DFT results

According to DFT-r2SCAN, L10 MnGa has an optical absorption per unit volume of a small spherical particle in water between 400 and 700 nm of 13 μm²/μm³ and an optical absorption per unit volume of a small spherical particle in water between 700 and 1350 nm of 5.1 μm²/μm³. According to DFT-r2SCAN, BaAg4F12 (Im-3m, cubic) has an optical absorption per unit volume of a small spherical particle in water between 400 and 700 nm of 77 μm²/μm³ and an optical absorption per unit volume of a small spherical particle in water between 700 and 1350 nm of 14 μm²/μm³. At the DFT-r2SCAN level, ZrRhPtIn (I-4m2, tetragonal) shows an optical absorption per unit volume of a small spherical particle in water between 400 and 700 nm of 11 μm²/μm³ and an optical absorption per unit volume of a small spherical particle in water between 700 and 1350 nm of 3.9 μm²/μm³. At the DFT-r2SCAN level, GdAl2Si2 (P-3m1, trigonal) shows an optical absorption per unit volume of a small spherical particle in water between 400 and 700 nm of 12 μm²/μm³ and an optical absorption per unit volume of a small spherical particle in water between 700 and 1350 nm of 6.7 μm²/μm³. According to DFT-r2SCAN, LaZnIn2 (Cmcm) has an optical absorption per unit volume of a small spherical particle in water between 400 and 700 nm of 12 μm²/μm³ and an optical absorption per unit volume of a small spherical particle in water between 700 and 1350 nm of 4.0 μm²/μm³. According to DFT-r2SCAN, MnCo2GaC (P4/mmm, tetragonal) has an optical absorption per unit volume of a small spherical particle in water between 400 and 700 nm of 13 μm²/μm³ and an optical absorption per unit volume of a small spherical particle in water between 700 and 1350 nm of 5.0 μm²/μm³. At the DFT-r2SCAN level, RuRh2IrGa4 (R-3m, rhombohedral) shows an optical absorption per unit volume of a small spherical particle in water between 400 and 700 nm of 15 μm²/μm³ and an optical absorption per unit volume of a small spherical particle in water between 700 and 1350 nm of 7.0 μm²/μm³. At the DFT-r2SCAN level, CaLaPd2Pt6B2 (P6/mmm) shows an optical absorption per unit volume of a small spherical particle in water between 400 and 700 nm of 15 μm²/μm³ and an optical absorption per unit volume of a small spherical particle in water between 700 and 1350 nm of 4.1 μm²/μm³. According to DFT-r2SCAN, Ca2ZnGa6 (C2/m, monoclinic) has an optical absorption per unit volume of a small spherical particle in water between 400 and 700 nm of 11 μm²/μm³ and an optical absorption per unit volume of a small spherical particle in water between 700 and 1350 nm of 3.6 μm²/μm³. According to DFT-r2SCAN, Zr3Au2Ga4 (C2/m, monoclinic) has an optical absorption per unit volume of a small spherical particle in water between 400 and 700 nm of 12 μm²/μm³ and an optical absorption per unit volume of a small spherical particle in water between 700 and 1350 nm of 4.8 μm²/μm³. According to DFT-r2SCAN, Ba2Au5Zn5 (Pmmm) has an optical absorption per unit volume of a small spherical particle in water between 400 and 700 nm of 25 μm²/μm³ and an optical absorption per unit volume of a small spherical particle in water between 700 and 1350 nm of 3.6 μm²/μm³. At the DFT-r2SCAN level, SrIn5Ga (P4/mmm, tetragonal) shows an optical absorption per unit volume of a small spherical particle in water between 400 and 700 nm of 11 μm²/μm³ and an optical absorption per unit volume of a small spherical particle in water between 700 and 1350 nm of 2.7 μm²/μm³. According to DFT-r2SCAN, La2Ir3PdSn4 (P-4m2, tetragonal) has an optical absorption per unit volume of a small spherical particle in water between 400 and 700 nm of 21 μm²/μm³ and an optical absorption per unit volume of a small spherical particle in water between 700 and 1350 nm of 7.2 μm²/μm³. According to DFT-r2SCAN, Ag3ZnAl2 (Imma, orthorhombic) has an optical absorption per unit volume of a small spherical particle in water between 400 and 700 nm of 13 μm²/μm³ and an optical absorption per unit volume of a small spherical particle in water between 700 and 1350 nm of 2.5 μm²/μm³. According to r2SCAN+rVV10, Hg3Ga2I2 (P2/m, monoclinic) has an optical absorption per unit volume of a small spherical particle in water between 400 and 700 nm of 17 μm²/μm³ and an optical absorption per unit volume of a small spherical particle in water between 700 and 1350 nm of 3.9 μm²/μm³. At the DFT-r2SCAN level, Hf3AgN (Cmcm, orthorhombic) shows an optical absorption per unit volume of a small spherical particle in water between 400 and 700 nm of 18 μm²/μm³ and an optical absorption per unit volume of a small spherical particle in water between 700 and 1350 nm of 5.8 μm²/μm³. According to r2SCAN+rVV10, Y4SnSe2S (Imma) has an optical absorption per unit volume of a small spherical particle in water between 400 and 700 nm of 19 μm²/μm³ and an optical absorption per unit volume of a small spherical particle in water between 700 and 1350 nm of 15 μm²/μm³. At the DFT-r2SCAN level, Sc2Pt5Zn (Pbam, orthorhombic) shows an optical absorption per unit volume of a small spherical particle in water between 400 and 700 nm of 8.8 μm²/μm³ and an optical absorption per unit volume of a small spherical particle in water between 700 and 1350 nm of 1.9 μm²/μm³. According to DFT-r2SCAN, MnFe3Al4 (P4/mmm, tetragonal) has an optical absorption per unit volume of a small spherical particle in water between 400 and 700 nm of 14 μm²/μm³ and an optical absorption per unit volume of a small spherical particle in water between 700 and 1350 nm of 4.7 μm²/μm³. According to DFT-r2SCAN, Hf2TiNi2 (Immm, orthorhombic) has an optical absorption per unit volume of a small spherical particle in water between 400 and 700 nm of 16 μm²/μm³ and an optical absorption per unit volume of a small spherical particle in water between 700 and 1350 nm of 4.5 μm²/μm³. According to DFT-r2SCAN, HfMo2Ga2 (P4/mbm, tetragonal) has an optical absorption per unit volume of a small spherical particle in water between 400 and 700 nm of 9.5 μm²/μm³ and an optical absorption per unit volume of a small spherical particle in water between 700 and 1350 nm of 4.3 μm²/μm³. At the DFT-r2SCAN level, Cu6TiVSe8 (P-4m2) shows an optical absorption per unit volume of a small spherical particle in water between 400 and 700 nm of 8.8 μm²/μm³ and an optical absorption per unit volume of a small spherical particle in water between 700 and 1350 nm of 2.1 μm²/μm³. At the DFT-r2SCAN level, CaInGa4 (P6/mmm, hexagonal) shows an optical absorption per unit volume of a small spherical particle in water between 400 and 700 nm of 6.8 μm²/μm³ and an optical absorption per unit volume of a small spherical particle in water between 700 and 1350 nm of 2.1 μm²/μm³. At the DFT-r2SCAN level, Mg4Pd5Sn (P4/mmm, tetragonal) shows an optical absorption per unit volume of a small spherical particle in water between 400 and 700 nm of 33 μm²/μm³ and an optical absorption per unit volume of a small spherical particle in water between 700 and 1350 nm of 2.7 μm²/μm³. According to DFT-r2SCAN, Rh4Pd5Ge4 (I4/m, tetragonal) has an optical absorption per unit volume of a small spherical particle in water between 400 and 700 nm of 16 μm²/μm³ and an optical absorption per unit volume of a small spherical particle in water between 700 and 1350 nm of 5.4 μm²/μm³. According to DFT-r2SCAN, Zr2NiP2 (P63/mmc, hexagonal) has an optical absorption per unit volume of a small spherical particle in water between 400 and 700 nm of 14 μm²/μm³ and an optical absorption per unit volume of a small spherical particle in water between 700 and 1350 nm of 4.6 μm²/μm³. At the DFT-r2SCAN level, Ga6AlSn (P4/mmm, tetragonal) shows an optical absorption per unit volume of a small spherical particle in water between 400 and 700 nm of 2.4 μm²/μm³ and an optical absorption per unit volume of a small spherical particle in water between 700 and 1350 nm of 0.87 μm²/μm³. At the DFT-r2SCAN level, ScHf4C3N2 (R-3m, rhombohedral) shows an optical absorption per unit volume of a small spherical particle in water between 400 and 700 nm of 13 μm²/μm³ and an optical absorption per unit volume of a small spherical particle in water between 700 and 1350 nm of 13 μm²/μm³. According to DFT-r2SCAN, ScHfInGa (P4mm) has an optical absorption per unit volume of a small spherical particle in water between 400 and 700 nm of 14 μm²/μm³ and an optical absorption per unit volume of a small spherical particle in water between 700 and 1350 nm of 6.5 μm²/μm³. According to DFT-r2SCAN, Sc3NiAl2 (P4/mmm, tetragonal) has an optical absorption per unit volume of a small spherical particle in water between 400 and 700 nm of 15 μm²/μm³ and an optical absorption per unit volume of a small spherical particle in water between 700 and 1350 nm of 5.4 μm²/μm³. According to DFT-r2SCAN, BaSrNb2O6 (P4/mmm, tetragonal) has an optical absorption per unit volume of a small spherical particle in water between 400 and 700 nm of 10 μm²/μm³ and an optical absorption per unit volume of a small spherical particle in water between 700 and 1350 nm of 53 μm²/μm³. According to DFT-r2SCAN, BaMgRhIn2 (P4/mmm, tetragonal) has an optical absorption per unit volume of a small spherical particle in water between 400 and 700 nm of 14 μm²/μm³ and an optical absorption per unit volume of a small spherical particle in water between 700 and 1350 nm of 5.3 μm²/μm³.